Compound & Symmetry & Theory & Magnetic moment [μB/atom] \\
\hline
La₃InGe₂ & Immm, orthorhombic & r2SCAN & 0.03 \\
CsPaOsO6 & Imma & r2SCAN & 0.00 \\
Sc₂Mg & C2/m, monoclinic & r2SCAN & 0.00 \\
Rb₂Cr(SO₄)₂·6H₂O & P2₁/c, monoclinic & r2SCAN+U & 0.13 \\
RaMn(SO4)2 & C2/m & r2SCAN+U & 0.00 \\
Pb₂MnBr₆ & C2/m, monoclinic & r2SCAN+U+rVV10 & 0.00 \\
Na₂IrTeO₆ & R3, rhombohedral & r2SCAN & 0.10 \\
La₆C₃F₂ & C2/m, monoclinic & r2SCAN & 0.11 \\
K₂FePuO₆ & Fm-3m, cubic & r2SCAN+U & 0.60 \\
Y₈CoCu₂ & C2/m, monoclinic & r2SCAN & 0.08 \\
copper(II) hexafluoroarsenate & P-1, triclinic & r2SCAN+U+rVV10 & 0.00 \\
Mg₂CoIn₈ & P4/mmm, tetragonal & r2SCAN & 0.00 \\
Co₃InSn₂ & P6/mmm, hexagonal & r2SCAN & 0.00 \\
Ni₁₄GaAs & P4/mmm, tetragonal & r2SCAN & 0.50 \\
Sc₅ZrSn₃ & P6₃/mcm, hexagonal & r2SCAN & 0.44 \\
Na3La2NpS6 & C2/m & r2SCAN+rVV10 & 0.00 \\
Tl₂PuI₂Br₄ & C2/m, monoclinic & r2SCAN+U & 0.00 \\
CuCo(PO₄)₂ & P2₁/m, monoclinic & r2SCAN+U & 0.00 \\
Ra₂YReO₆ & Fm-3m, cubic & r2SCAN & 0.00 \\
SrAmVO₄ & I4mm, tetragonal & r2SCAN+U & 1.14 \\
MnHf3N4 & I4/mmm & r2SCAN & 0.00 \\
Ca8InGa2 & C2/m & r2SCAN & 0.07 \\
Zr3Co2NiAl3 & P-62m & r2SCAN & 0.00 \\
ScZr₂Zn₉ & R-3m, rhombohedral & r2SCAN & 0.18 \\